First-principles data

Task: estimate the HSE result for Pb3Sn3Se4S2 (#1) (remark: doubtful: it includes the strain energy of another functional's geometry).
Answer: energy relative to the composition-weighted average of PbSnSe2 and PbSnS2 in their R3m forms 3.186 meV atom⁻¹